DFT results

Compound & Space group & Method & Remark & Frequency of the strongest infrared line in HSE06 [cm⁻¹] \\
\hline
Ga2AlN3 & Cmc21 & HSE06 & with a line 85% as strong at 593 cm⁻¹ & 562 \\
Ag$_{2}$CrF$_{8}$ & P$\bar{1}$, triclinic & HSE06 & relaxed again into space group C2/m, with a line 85% as strong at 372 cm⁻¹ & 515 \\
Ag$_{2}$HgSnSe$_{2}$S$_{2}$ & C2, monoclinic & HSE06 & with a line 95% as strong at 326 cm⁻¹ & 218 \\
Cu2ZnSnTe3Se & Cm & HSE06 & with a line 91% as strong at 212 cm⁻¹ & 195 \\